Calculated properties

Calculations on Cs<sub>2</sub>BaSrTe<sub>2</sub>F<sub>2</sub> (P4mm, No. 99) with SCAN0 (remark: doubtful: the cell and its end members may not have kept one structure) yield an excess enthalpy over a mechanical mixture of P4/nmm CsBaTeF and P4/nmm CsSrTeF of 5.047 meV per atom.